Calculated properties

We ran DD-PBE0 on HSE06 geometries on Fe on Si's site in 3C-SiC [F-43m] (3C polytype, charge -1, spin 5/2, about Td symmetry, nucleus: Si with 4 C at 1.85 to 1.89 Å, 3.08 Å from the atom with the most spin, mean of 12 alike) and found that its Voronoi spin population of the atom is 0.023 electrons.
When O-deficient, Tm-doped monoclinic Hf0.5Zr0.5O2 (P21/c), 12.5% of cation sites holding Tm and 3.12% of O sites empty for charge neutrality (fully relaxed Hf14Zr14Tm4O62 supercell, one special quasi-random structure) is calculated with DFT (r2SCAN) (remark: not checked against measurements), the one third of the trace of the optical dielectric tensor is 4.56.
When an ordered monolayer of the thiol C11H25NS (R-SH → RS* + H*, R = 11-aminoundecyl, H* on a surface anion) on HfO2(001) (monoclinic, clean surface) (grafting density 3.79 molecules/nm², 1 per simulation cell) is calculated with optB88-vdW on rev-vdW-DF2 geometries (remark: this kind of calculation missed its lab check; such changes were mostly too negative; the surface may rebuild to a lower form), the work function change upon coating (vacuum level shift, no band bending) is -1.15 eV.
When a single Os atom adsorbed on Ag(111) is calculated with transition-state theory on RPBE with r2SCAN+rVV10's prefactor (remark: the same calculation in r2SCAN+rVV10 missed its lab check on barriers; only a scale, as the barrier is under 3 kT), the per-path rate constant for hopping in the lowest-barrier direction at 25 °C is 3.9e+11 s⁻¹, the per-path rate constant for hopping in the lowest-barrier direction at 100 °C is 5e+11 s⁻¹, the per-path rate constant for hopping in the lowest-barrier direction at 250 °C is 6.7e+11 s⁻¹ and the per-path rate constant for hopping in the lowest-barrier direction at 400 °C is 7.9e+11 s⁻¹.
We ran HSE06 on r2SCAN geometries on a Zn atom (bonded to 5 O at 1.95 to 2.45 Å) in amorphous indium zinc oxide with an atomic In:Zn ratio of 1:2 (pristine structure from quench run 6) (remark: such values missed their lab check; a learned potential made the glass) and found that its ⁶⁷Zn C_Q is -23.2 MHz.
When gaseous Ge(O)H (name: hydridooxogermanium) is calculated with G0W0@ωB97X-D3(BJ)//ωB97X-D3(BJ) (remark: not checked against measurements), the binding energy of occupied level 7 counted down from the HOMO, degenerate levels counted once is 16.6 eV, the binding energy of occupied level 8 counted down from the HOMO, degenerate levels counted once is 17.4 eV, the binding energy of occupied level 9 counted down from the HOMO, degenerate levels counted once is 27.8 eV and the binding energy of occupied level 10 counted down from the HOMO, degenerate levels counted once is 28.8 eV.
When the reaction Ta(NMe2)5 → Ta(NMe2)4* + NMe2* (dissociative adsorption) on bare W(110) (1.13 nm² cell) is calculated with r2SCAN+rVV10 (remark: this method missed its lab check on barriers; a barrierless path may exist; a lower path may exist; other bonds change too), the activation barrier relative to the start of the reaction pathway is 0.04 eV, the E_TS relative to separated reactants is -2.54 eV, the reverse activation barrier E_a(rev) is 1.04 eV and the overall activation energy, largest rise from any state to a later one is 0.04 eV.
When an O atom (bonded to 1 In, 1 Ga and 1 Zn; 2.66 Å from the defect) at an O vacancy with one H 4.3 Å away (charge -1; as H on metal; the missing O was bonded to 2 In and 2 Zn; the metals nearest to the vacant site are In at 1.7 Å, Zn at 1.9 Å, Zn at 2.0 Å, Zn at 2.6 Å and Zn at 3.3 Å) in amorphous In-Ga-Zn oxide (In:Ga:Zn = 1:1:2) is calculated with DFT (r2SCAN) (remark: not checked against measurements; a learned potential made the glass; it may ionize in a larger cell; metals trap two of the electrons, and in HSE06 such forms are almost never as stable as charge +1; includes a lasting rearrangement of the glass; without the cell's charged background, about 0.2 eV higher per unit of positive charge; with the core hole its sign may differ), the initial-state oxygen 1s core-electron binding energy minus its mean value in the film without defects is 0.31 eV and the initial-state oxygen 1s core-electron binding energy minus that of the same atom without the defect is -0.05 eV.
When an O atom (bonded to 3 Ga; 3.74 Å from the defect) at interstitial H (charge +1; as a hydroxyl; nearest metals Ga at 2.3 Å, Ga at 2.6 Å, Ga at 2.7 Å, Ga at 2.7 Å and Ga at 2.9 Å) in Ga2O3 (amorphous) is calculated with LAK on r2SCAN geometries (remark: such values missed their lab check; a learned potential made the glass), the NQCC C_Q for ¹⁷O is 5.77 MHz.
When the reaction O-SiH2(NHtBu)* + NH2 → O-SiH(NHtBu)* + NH3 (hydrogen abstraction by a radical; following O-H* + SiH2(NHtBu)2 → O-SiH2(NHtBu)* + tBuNH2; the grafted Si is bonded to one O of the surface) on α-cristobalite SiO2(101) slab with 4.9 single Si–OH groups per square nanometer of surface (lateral cell size 1.63 nm²) is calculated with transition-state theory on HSE06-D3(BJ)//r2SCAN+rVV10 with a CCSD(T) cluster correction (remark: not checked against measurements; depends by tenths of an eV on whether the radical is hydrogen-bonded; depends on whether the radical takes a hydrogen bond), the common logarithm of the reaction rate in s⁻¹ per open site under 1 Torr of reactant gas at 100 °C is 1.2, the common logarithm of the reaction rate in s⁻¹ per open site under 1 Torr of reactant gas at 200 °C is 1.7, the common logarithm of the reaction rate in s⁻¹ per open site under 1 Torr of reactant gas at 300 °C is 2.1, the common logarithm of the reaction rate in s⁻¹ per open site under 1 Torr of reactant gas at 400 °C is 2.4, the log10(k_f/s⁻¹) at 100 °C starting from the adsorbed pre-reaction complex is 5.5 and the log10(k_f/s⁻¹) at 200 °C starting from the adsorbed pre-reaction complex is 7.1.
We ran r2SCAN on HSE06 geometries on the N(O)–F(O) complex in cubic yttrium oxide [Ia-3] (charge -1, spin 1/2, about C1 symmetry, nucleus: F with 4 Y at 2.30 to 2.46 Å, part of the defect, 2.32 Å from the atom with the most spin) (remark: this charge is never the stable one) and found that its Voronoi spin population of the atom is 0.091 electrons.
We ran HISS on interstitial C near the SiO2/4H-SiC interfaces on both polar faces (model 3) (0.6 Å into the amorphous SiO2 from interface 2, the C face, (000-1), of 4H-SiC against SiO2, bonded to 1 C + 1 O at charge +2, bonded to 1 C + 1 H + 2 Si at charge -2, Fermi level at the VBM of 4H-SiC, against graphite) (remark: one site in one model; includes a wider rearrangement of the stack; the defect moves or rebonds away from this site; not converged with the cell's size; not checked against measurements) and found that its E_form(q = +1) is 1.80 eV.
When Si-O bond breaking by OH⁻(aq) in SiO2 modeled as a Si(OH)F2-OSiH3 cluster (no additional explicit waters, 1 M etchant, associative pathway) is calculated with r2SCAN-D4/SMD//B3LYP-D4 (remark: this method missed its lab check; the change with temperature is unreliable; with so few waters the barrier may be far off), the log10 of the Eyring rate constant per bond (s⁻¹) at 80 °C and 1 M etchant is 2.3.
We ran DD-PBE0 on r2SCAN geometries on interstitial W in amorphous Al3O3N (Fermi level at the middle of the band gap) (remark: not checked against measurements; a learned potential made the glass; a higher charge may be more stable) and found that its thermodynamically stable charge state is 3 e.
We ran r2SCAN+rVV10 on a CuInP2S6-type monolayer of AgBiP2S6 (in a form with no polar shift, on its own relaxed lattice) (remark: not checked against measurements; it has no polar well) and found that its energy difference ΔE vs. the polar structure is -0.31 meV per 10-atom cell.
We ran r2SCAN+rVV10 on oxygen-doped wurtzite Al0.75Sc0.25N (6.25% of the anion sites) with 2.08% compensating cation vacancies ((0001)-oriented film at -2% epitaxial strain, biaxial, one Al35Sc12N45O3 special quasirandom structure, uniform switching through the hexagonal layered (h-BN-type) phase) (remark: this method missed its lab check; real films switch at far lower fields) and found that its ideal coercive field from the steepest point of the switching energy profile, forward is 35.8 MV/cm and its intrinsic coercive field from the maximum slope of the switching path, backward is 35.3 MV/cm.
We ran B3LYP-D4/C-PCM on the intermediate in the aqueous cleavage of the Si-N bond of Si(CH3)3-NHSiH3 (a cluster model of SiCN) by OH⁻ with N(CH3)4⁺ (3 further explicit waters, etchant at 1 mol/L, its parts already together, associative path; at this point: adduct) and found that its r(Si–N_leaving) is 1.925 Å, its internuclear separation R(Si–O) of the new bond is 2.039 Å and its angle subtended at the central atom by the added group and the leaving group is 176 degrees.
We ran binary-encounter-Bethe (BEB) theory on G0W0 levels//ωB97X-D3(BJ) on gaseous AsCl2(NHtBu) (name: (tert-butylamino)dichloroarsine) (remark: not checked against measurements) and found that its k_iz (Maxwellian, T_e = 2 eV) is 5.3e-16 m³/s, its k_iz (Maxwellian, T_e = 3 eV) is 4.7e-15 m³/s, its k_iz (Maxwellian, T_e = 5 eV) is 3.2e-14 m³/s and its k_iz (Maxwellian, T_e = 10 eV) is 1.7e-13 m³/s.
We ran DFT (r2SCAN) on Ca diffusion by exchange with a vacancy in gold [Fm-3m] (Au-site substitutional–vacancy pair, vacancy also on the Au site) and found that its Bader charge on Ca in the most stable configuration is 1.42 e, its μ(Ca) in the lowest-energy state is 0 Bohr magnetons, its relaxation volume in the lowest-energy state is 1.0 Å^3 and its closest Ca-Au contact in the lowest-energy structure is 2.90 Å.
We ran DFT (r2SCAN) on an O atom (bonded to 1 In and 2 Ga; 2.63 Å from the defect) at interstitial H (charge -1; as a hydroxyl; nearest metals Zn at 2.3 Å, Zn at 2.5 Å, Ga at 2.6 Å, Ga at 2.6 Å and Zn at 2.7 Å) in amorphous multicomponent oxide with In, Ga and Zn cations in a mole ratio of 1:3:6 (remark: such values missed their lab check; a learned potential made the glass; it may ionize in a larger cell; metals trap two of the electrons, and in HSE06 such forms are almost never as stable as charge +1) and found that its NQCC C_Q for ¹⁷O is 5.10 MHz and its quadrupolar asymmetry parameter η_Q is 0.36.
We ran DFT (r2SCAN) on Mn migration along a Σ3 [1-10](112) symmetric tilt boundary of bcc-Mo (remark: this method missed its lab check) and found that its segregation energy from the energetically most favorable site in bulk molybdenum (negative if exothermic) is -0.08 eV.
We ran r2SCAN-D4/SMD//B3LYP-D4 on ClO⁻-mediated Ge–Ge bond oxidation of the Ge model cluster Ge(GeH3)2(OH)–GeH3 in water (extra explicit H2O: 3, etchant: 1 mol/L, mechanism: one-step oxidation) (remark: this method missed its lab check) and found that its ΔG of the reactant complex vs. separated reactants (25 °C) is 17.4 kJ/mol, its Gibbs energy of the transition state relative to the separated reactants (2 Ge-O bonds form, Ge-Ge breaks and O-Cl breaks, 25 °C) is 60.6 kJ/mol and its ΔG(separated reactants → product complex) at 25 °C is -322.2 kJ/mol.
When the elementary step Ru(chd)(CO)3(ads) → Ru(cyclo[CH2CHCHCHCHCH])(CO)3(ads) + H(ads) on CO-precovered Ru(10-15) (5.9 CO/nm²) (1.69 nm² cell, chd: 1,3-cyclohexadiene) is calculated with RPBE//rev-vdW-DF2 (remark: the barrier may be far too high, as the path may not begin at the reactant's lowest pose; any barrier to entering the layer is left out), the E_TS − E(gas-phase reactant) is 1.75 eV.
We ran r2SCAN with HSE06 band edges on an Ir(Pb) center in PZT 50/50 [R3m] (at the 3a Wyckoff position with 9 O nearest neighbours, average distance 2.77 Å) (remark: a lower state may be missing) and found that its zero-phonon line for electron capture in charge state 0 is 2.07 eV, its relaxation energy for electron capture in charge state 0 is 0.77 eV, its average phonon energy for electron capture in charge state 0 is 59 meV, its lower limit on the Huang–Rhys factor for electron capture by a center of charge 0 is 12.9, its classical barrier for nonradiative electron capture in the 0 charge state is 0.55 eV and its emission bandwidth at 300 K for electron capture by a center of charge 0 is 0.56 eV.